DFT results

Compound; Symmetry; Method; Remark; ω_max(Γ) [cm⁻¹]
In5Cu2; C2/m; DFT-PBEsol; without LO-TO splitting; 184
InAg6V; P4/mmm; DFT-PBEsol; "not the ground state; without LO-TO splitting"; 190